Computed values

- electron-impact ion-pair formation from gas-phase VO2F giving VO2⁺ and F⁻: PBE0-D3(BJ)//ωB97X-D3(BJ) (remark: not checked against measurements) thermochemical threshold energy at 0 K 11.04 eV
- polar Pca2₁ phase of Hf0.5Zr0.5O2 with 6.25 cat.% Al and compensating vacancies on 1.56% of O sites, (001) thin film, -1% epitaxial strain, one Hf15Zr15Al2O63 SQS supercell, lowest unconstrained path found for ferroelectric switching of 32 f.u.: LDA (remark: not checked against measurements) switching barrier 30.4 meV per formula unit
- WS2 with 4 layers stacked AbA, CaC, AcA, CaC from the bottom up, stacking written from the bottom layer up, anion sites capitalized: r2SCAN+rVV10 (remark: not checked against measurements) valence band maximum relative to the vacuum above (at Γ) -5.350 eV, share of the valence band maximum on layer 1 from the bottom 14 %, share of the valence band maximum on layer 2 from the bottom 42 %, share of the valence band maximum on layer 3 from the bottom 35 %, share of the valence band maximum on layer 4 from the bottom 8 %, conduction band minimum relative to the vacuum above (at 0.53 of the way from Γ to K) -4.066 eV
- gas-phase DEA pathway of Si(CF3)Cl2 with SiCl2⁻ as the ionic fragment and CF3 as the neutral fragment: ωB97M-V//ωB97X-D3(BJ) (remark: not checked against measurements) thermochemical threshold energy at 0 K 0.54 eV